Computed values

Q: What does DFT (LDA) give for In1 S3 Zr2 in No. 164?
A: The volume is 20 Å³ per atom.

Q: What does MACE-MPA-0 (machine-learned potential) give for O8 Ti3 V1 in No. 8?
A: The shear modulus (Hill average) is 55.24 GPa, the Young's modulus (Hill average) is 148.3 GPa, the Poisson's ratio (Hill average) is 0.342, the longitudinal speed of sound in a polycrystal is 7.949 km/s, the transverse speed of sound in a polycrystal is 3.893 km/s and the elastic Debye temperature is 564.8 K.

Task: estimate the DFT-PBEsol result for Al1 In1 Sb2 in No. 115.
Answer: calculated band gap 0.6 eV

Task: estimate the PET-OMAD-S (machine-learned potential) result for Cd5HgS2Se4 in P3m1 (+1.6% biaxial strain in the (0001) plane).
Answer: volume 28 Å³ per atom

Task: estimate the PET-OMat-S (machine-learned potential) result for fluorite-type stannic oxide in No. 225.
Answer: bulk modulus 175 GPa
Measurements on SnO2 (rutile, P42/mnm) find a bulk modulus of 212.3 GPa.

Task: estimate the DFT-PBE result for CuAu-ordered InGaP2 in No. 115 (+1% biaxial strain in the (001) plane) (remark: doubtful).
Answer: mean electronic relative permittivity 11.94

Q: What does DFT-PBEsol give for 10H-SiC in P3m1 (+3.6% biaxial strain in the (0001) plane)?
A: The lattice constant a is 3.189 Å, the lattice constant c is 25.00 Å, the density is 3.023 g/cm³, the mean distance to the nearest neighbour is 1.897 Å, the shortest distance from C to its first shell of neighbours is 1.894 Å and the longest distance from C to its first shell of neighbours is 1.940 Å.
In experiments on unstrained SiC (10H, P3m1), a = 3.08, c = 25.18 Å. In experiments on unstrained SiC (6H, P63mc), the density is 3210 kg/m³ (300 K).

Task: estimate the DFT (r2SCAN) result for Co1 Ni1 O6 Ti2 in No. 146 (+3.6% uniaxial strain along [0001]) (remark: not the ground state).
Answer: lattice constant a 5.000 Å, lattice constant c 14.27 Å, density 4.989 g/cm³, mean distance to the nearest neighbour 1.903 Å, shortest distance from O to its first shell of neighbours 1.863 Å and longest distance from O to its first shell of neighbours 2.177 Å

Q: What does DFT-PBEsol give for Pd2TeSe3 in P21 (+1.6% biaxial strain in the (010) plane)?
A: The lattice constant a is 6.357 Å, the lattice constant b is 6.147 Å, the lattice constant c is 6.368 Å, the density is 7.707 g/cm³, the mean distance to the nearest neighbour is 2.546 Å and the shortest distance from Se to its first shell of neighbours is 2.484 Å.

Q: What does LAK give for C2 Ta1 Zr1 in No. 166?
A: The density of states within about 0.2 eV of the Fermi level is 0.258 states/eV per atom and the mean Fermi velocity is 8.059 10⁵ m/s.

Task: estimate the MACE-MPA-0 (machine-learned potential) result for Ag5 Bi1 In1 O6 in No. 149.
Answer: shear modulus (Hill average) 17.20 GPa, Young's modulus (Hill average) 48.09 GPa, elastic constant C11 95.58 GPa, elastic constant C12 57.04 GPa, elastic constant C13 67.14 GPa and elastic constant C33 162.0 GPa

Q: What does DFT-PBE give for Nb1 O4 W1 in No. 65?
A: The longest distance from W to its first shell of neighbours is 2.055 Å.

Q: What does DFT-PBEsol give for Al1 S4 Ta1 in No. 65 (-2% uniaxial strain along [100])?
A: The longest distance from S to its first shell of neighbours is 2.532 Å and the mean transverse strain is 0.301 %.

Q: What does PET-OMat-S (machine-learned potential) give for Ge1 Si1 in No. 164 (-4.5% uniaxial strain along [0001])?
A: The volume is 21 Å³ per atom.

Task: estimate the PBE+U result for Ge1 K2 Ni1 O4 in No. 7.
Answer: net magnetic moment 0.2 μB per atom

Q: What does rev-vdW-DF2 give for Mo3ReS5Se3 in P3m1 (+2.4% uniaxial strain along [11-20], other dimensions held)?
A: The density of states within about 0.4 eV of the Fermi level is 0.305 states/eV per atom, the energy relative to the unstrained cell is 5.180 meV/atom and the uniaxial stress, positive in tension is 3.556 GPa.

Task: estimate the PBE+D3(BJ) result for WReSe4 in P-6m2.
Answer: formation energy -0.3 eV per atom

Q: What does MACE-MPA-0 (machine-learned potential) give for Al1 In2 N4 Y1 in No. 25?
A: The lowest optical phonon at the zone centre (negative if imaginary) is -327.8 cm⁻¹.

Task: estimate the DFT-PBE result for As2 Ba1 Ni2 in No. 12 (+1% biaxial strain in the (001) plane).
Answer: longest distance from Ba to its first shell of neighbours 4.211 Å and strain normal to the (001) plane -0.992 %

Q: What does PBE0 give for Al2 As1 Sb1 in No. 115?
A: The calculated band gap is 2.1 eV.

Q: What does r²SCAN+rVV10 give for Al3 P1 Sb2 in No. 139 (remark: doubtful: it includes the strain energy of another functional's geometry)?
A: The formation energy is 0.0 eV per atom.

Task: estimate the SevenNet-l3i5 (machine-learned potential) result for Hf1 Si4 Ti3 in No. 47 (+3% biaxial strain in the (001) plane).
Answer: energy relative to the unstrained cell 7.591 meV/atom and mean in-plane stress, positive in tension 2.435 GPa

Q: What does DFT-PBE give for Zr2N2O in Cc (on the lattice of Ti2N2O)?
A: The calculated smallest direct gap is 2.192 eV.

Q: What does rSCAN give for TaSiC2 in P63mc (remark: doubtful: it includes the strain energy of another functional's geometry)?
A: The formation energy is 0.0 eV per atom.